First-principles data

zirconium dioxide (space group No. 60), shear strain of +6.75% between the [100] and [001] directions by PBEsol → electron effective mass 1.17 m₀
GeSi2O6 (space group No. 5), uniaxial strain ε = +0.75% along [001] by r2SCAN → electron effective mass 0.53 m₀